DFT results

formula	space group	theory	result
CaRhZn2Ga	Imm2	r²SCAN	colour CIELAB (L*) 79; colour CIELAB (a*) 4; colour CIELAB (b*) 5; colour CIELAB (C*) 6
C2H4Li2N2O6S	P2_1/c	r2SCAN+rVV10 shifted to the HSE06 gap	refractive index at long wavelengths 1.66; electronic permittivity 2.77; refractive index at 589 nm 1.69; birefringence at long wavelengths 0.138; birefringence at 589 nm 0.157; Abbe number 40
Cs4Pu3O10	Amm2	r²SCAN	magnetisation 0.30 T
VMoPt4	Pmmm	r²SCAN	states at the Fermi level 0.50 per eV per atom